InGaZnO4 quenched into the amorphous state at 270 K ps⁻¹, O atom (bonded to 3 In and 1 Zn; 2.46 Å from the defect) at an O vacancy holding one H (charge -1; as H on metal; the missing O was bonded to 1 In, 1 Ga and 2 Zn; nearest metals Zn at 1.7 Å, Zn at 1.8 Å, Ga at 1.8 Å, In at 2.6 Å and Zn at 3.3 Å) | r²SCAN (remark: not checked against measurements; a learned potential made the glass; it may ionize in a larger cell; metals trap two of the electrons, and in HSE06 such forms are almost never as stable as charge +1; without the cell's charged background, about 0.2 eV higher per unit of positive charge; with the core hole its sign may differ) | initial-state O 1s core-level binding energy shift relative to the O average in the defect-free film: 0.40 eV | initial-state O 1s core-level binding energy shift relative to the same atom in the defect-free structure: 0.18 eV
amorphous indium gallium zinc oxide with an atomic ratio of In:Ga:Zn = 3:1:1, O atom (bonded to 1 In, 1 Ga and 1 Zn; to 2 In and 2 Zn without the defect; 3.49 Å from the defect) at interstitial H (charge -1; as a hydroxyl; nearest metals Zn at 2.5 Å, Ga at 2.5 Å, Zn at 2.5 Å, In at 2.6 Å and In at 2.8 Å) | r²SCAN (remark: not checked against measurements; a learned potential made the glass; it may ionize in a larger cell; metals trap two of the electrons, and in HSE06 such forms are almost never as stable as charge +1; includes a lasting rearrangement of the glass; without the cell's charged background, about 0.2 eV higher per unit of positive charge; with the core hole its sign may differ) | initial-state O 1s core-level binding energy shift relative to the O average in the defect-free film: -0.46 eV | initial-state O 1s core-level binding energy shift relative to the same atom in the defect-free structure: 0.02 eV
amorphous In-Ga-Zn oxide (In:Ga:Zn = 1:1:2), O atom (of a hydroxyl; neighbours Zn at 1.92 Å (which has 4 O), Zn at 2.01 Å (4 O), In at 2.45 Å (6 O); H at 0.988 Å; 0.99 Å from the defect) at interstitial H (charge +1; as a hydroxyl; nearest metals Zn at 2.3 Å, Zn at 2.5 Å, Ga at 2.5 Å, In at 2.9 Å and Ga at 3.0 Å) | r²SCAN (remark: not checked against measurements; a learned potential made the glass; without the cell's charged background, about 0.2 eV higher per unit of positive charge; with the core hole its sign may differ) | initial-state O 1s core-level binding energy shift relative to the O average in the defect-free film: 0.48 eV | initial-state O 1s core-level binding energy shift relative to the same atom in the defect-free structure: 0.83 eV
amorphous indium gallium zinc oxide with an atomic ratio of In:Ga:Zn = 2:1:1, O atom (bonded to 1 In, 2 Ga and 1 Zn; 2.78 Å from the defect) at an O vacancy (charge 0; the missing O was bonded to 2 Ga and 1 Zn; nearest metals Zn at 1.5 Å, Ga at 1.6 Å, Ga at 2.3 Å, Ga at 2.5 Å and Ga at 3.4 Å) | r²SCAN (remark: not checked against measurements; a learned potential made the glass; with the core hole its sign may differ) | initial-state O 1s core-level binding energy shift relative to the O average in the defect-free film: 0.78 eV | initial-state O 1s core-level binding energy shift relative to the same atom in the defect-free structure: 0.17 eV
amorphous In-Zn-O with In:Zn = 1:2, O atom (bonded to 1 In and 3 Zn; 3.41 Å from the defect) at interstitial H (charge +1; as a hydroxyl; nearest metals Zn at 2.4 Å, Zn at 2.6 Å, Zn at 2.6 Å, In at 2.7 Å and Zn at 2.8 Å) | r²SCAN (remark: not checked against measurements; a learned potential made the glass; without the cell's charged background, about 0.2 eV higher per unit of positive charge; with the core hole its sign may differ) | initial-state O 1s core-level binding energy shift relative to the O average in the defect-free film: 0.51 eV | initial-state O 1s core-level binding energy shift relative to the same atom in the defect-free structure: 0.42 eV
amorphous In-Zn oxide (In:Zn = 1:1), O atom (bonded to 2 In and 2 Zn; 3.81 Å from the defect) at an O vacancy holding one H (charge -1; as H on metal; the missing O was bonded to 2 In and 1 Zn; nearest metals In at 1.9 Å, Zn at 2.1 Å, In at 2.2 Å, In at 3.2 Å and Zn at 3.6 Å) | r²SCAN (remark: not checked against measurements; a learned potential made the glass; the structure isn't a minimum in HSE06; it may ionize in a larger cell; metals trap two of the electrons, and in HSE06 such forms are almost never as stable as charge +1; without the cell's charged background, about 0.2 eV higher per unit of positive charge; with the core hole its sign may differ) | initial-state O 1s core-level binding energy shift relative to the O average in the defect-free film: -0.03 eV | initial-state O 1s core-level binding energy shift relative to the same atom in the defect-free structure: 0.07 eV
amorphous In-Ga-Zn oxide (In:Ga:Zn = 1:3:2), O atom (bonded to 1 Ga and 2 Zn; 3.60 Å from the defect) at an O vacancy holding two H (charge 0; as two H on metals; the missing O was bonded to 1 In, 1 Ga and 2 Zn; nearest metals Zn at 1.7 Å, Ga at 1.9 Å, Zn at 2.3 Å, In at 2.4 Å and Zn at 3.5 Å) | r²SCAN (remark: not checked against measurements; a learned potential made the glass; with the core hole its sign may differ) | initial-state O 1s core-level binding energy shift relative to the O average in the defect-free film: -0.60 eV | initial-state O 1s core-level binding energy shift relative to the same atom in the defect-free structure: -0.01 eV
amorphous In-Zn oxide (In:Zn = 2:1), O atom (bonded to 3 In and 1 Zn; 2.73 Å from the defect) at an O vacancy (charge +2; the missing O was bonded to 3 In; nearest metals In at 2.1 Å, In at 2.6 Å, In at 3.4 Å, In at 3.5 Å and In at 3.5 Å) | r²SCAN (remark: not checked against measurements; a learned potential made the glass; without the cell's charged background, about 0.2 eV higher per unit of positive charge; with the core hole its sign may differ) | initial-state O 1s core-level binding energy shift relative to the O average in the defect-free film: 0.70 eV | initial-state O 1s core-level binding energy shift relative to the same atom in the defect-free structure: 0.27 eV
amorphous Ga-Zn-O with Ga:Zn = 5:1, O atom (bonded to 3 Ga and 1 Zn; 3.23 Å from the defect) at interstitial H (charge -1; as H on metal; nearest metals Zn at 1.7 Å, Ga at 1.7 Å, Zn at 3.1 Å, Ga at 3.2 Å and Zn at 3.2 Å) | r²SCAN (remark: not checked against measurements; a learned potential made the glass; usually not the lowest form at this charge; includes a lasting rearrangement of the glass; without the cell's charged background, about 0.2 eV higher per unit of positive charge; with the core hole its sign may differ) | initial-state O 1s core-level binding energy shift relative to the O average in the defect-free film: 0.95 eV | initial-state O 1s core-level binding energy shift relative to the same atom in the defect-free structure: 0.01 eV
amorphous indium gallium zinc oxide with an atomic ratio of In:Ga:Zn = 1:2:1, O atom (bonded to 1 In and 2 Ga; to 1 In and 3 Ga without the defect; 3.58 Å from the defect) at interstitial H (charge -1; as a hydroxyl; nearest metals In at 2.6 Å, Ga at 2.6 Å, In at 2.6 Å, Ga at 2.9 Å and Ga at 3.3 Å) | r²SCAN (remark: not checked against measurements; a learned potential made the glass; metals trap two of the electrons, and in HSE06 such forms are almost never as stable as charge +1; includes a lasting rearrangement of the glass; without the cell's charged background, about 0.2 eV higher per unit of positive charge; with the core hole its sign may differ) | initial-state O 1s core-level binding energy shift relative to the O average in the defect-free film: -0.27 eV | initial-state O 1s core-level binding energy shift relative to the same atom in the defect-free structure: -0.04 eV
amorphous indium gallium zinc oxide with an atomic ratio of In:Ga:Zn = 2:1:3, O atom (bonded to 2 In and 2 Zn; 2.80 Å from the defect) at interstitial H (charge -1; as H on metal; nearest metals Zn at 1.7 Å, In at 2.0 Å, Zn at 3.0 Å, In at 3.0 Å and Zn at 3.5 Å) | r²SCAN (remark: not checked against measurements; a learned potential made the glass; usually not the lowest form at this charge; without the cell's charged background, about 0.2 eV higher per unit of positive charge; with the core hole its sign may differ) | initial-state O 1s core-level binding energy shift relative to the O average in the defect-free film: 0.23 eV | initial-state O 1s core-level binding energy shift relative to the same atom in the defect-free structure: -0.12 eV
amorphous In-Ga oxide (In:Ga = 1:2), O atom (bonded to 2 In and 2 Ga; 3.15 Å from the defect) at interstitial H (charge +1; as a hydroxyl; nearest metals Ga at 2.4 Å, Ga at 2.5 Å, In at 2.6 Å, In at 2.9 Å and In at 3.1 Å) | r²SCAN (remark: not checked against measurements; a learned potential made the glass; without the cell's charged background, about 0.2 eV higher per unit of positive charge; with the core hole its sign may differ) | initial-state O 1s core-level binding energy shift relative to the O average in the defect-free film: 0.57 eV | initial-state O 1s core-level binding energy shift relative to the same atom in the defect-free structure: 0.07 eV
amorphous indium gallium zinc oxide with an atomic ratio of In:Ga:Zn = 2:3:1, O atom (bonded to 1 In, 2 Ga and 1 Zn; 3.45 Å from the defect) at interstitial H (charge -1; as H on metal; nearest metals Ga at 1.6 Å, In at 2.2 Å, Ga at 3.0 Å, Zn at 3.0 Å and Ga at 3.3 Å) | r²SCAN (remark: not checked against measurements; a learned potential made the glass; usually not the lowest form at this charge; includes a lasting rearrangement of the glass; without the cell's charged background, about 0.2 eV higher per unit of positive charge; with the core hole its sign may differ) | initial-state O 1s core-level binding energy shift relative to the O average in the defect-free film: 0.04 eV | initial-state O 1s core-level binding energy shift relative to the same atom in the defect-free structure: -0.02 eV
amorphous indium gallium zinc oxide with an atomic ratio of In:Ga:Zn = 4:2:3, O atom (bonded to 3 In; 3.98 Å from the defect) at an O vacancy (charge +2; the missing O was bonded to 1 In, 1 Ga and 2 Zn; nearest metals Zn at 2.3 Å, Zn at 2.3 Å, Ga at 2.9 Å, Ga at 3.2 Å and In at 3.7 Å) | r²SCAN (remark: not checked against measurements; a learned potential made the glass; includes a lasting rearrangement of the glass; without the cell's charged background, about 0.2 eV higher per unit of positive charge; with the core hole its sign may differ) | initial-state O 1s core-level binding energy shift relative to the O average in the defect-free film: 0.03 eV | initial-state O 1s core-level binding energy shift relative to the same atom in the defect-free structure: 0.28 eV
amorphous In-Ga-O with In:Ga = 2:1, O atom (bonded to 2 In and 1 Ga; 3.64 Å from the defect) at an O vacancy holding two H (charge +2; as one H on metal and a hydroxyl; the missing O was bonded to 3 In and 1 Ga; nearest metals In at 2.1 Å, Ga at 2.1 Å, In at 2.4 Å, In at 2.6 Å and In at 3.3 Å) | r²SCAN (remark: not checked against measurements; a learned potential made the glass; without the cell's charged background, about 0.2 eV higher per unit of positive charge; with the core hole its sign may differ) | initial-state O 1s core-level binding energy shift relative to the O average in the defect-free film: 0.14 eV | initial-state O 1s core-level binding energy shift relative to the same atom in the defect-free structure: 0.12 eV
amorphous indium gallium zinc oxide with an atomic ratio of In:Ga:Zn = 2:2:1, O atom (neighbours Ga at 1.86 Å (which has 4 O), Zn at 2.01 Å (4 O), In at 2.11 Å (6 O)), defect-free, quenched sample 2 | r²SCAN (remark: not checked against measurements; a learned potential made the glass) | initial-state O 1s core-level binding energy shift relative to the O average in the defect-free film: -0.24 eV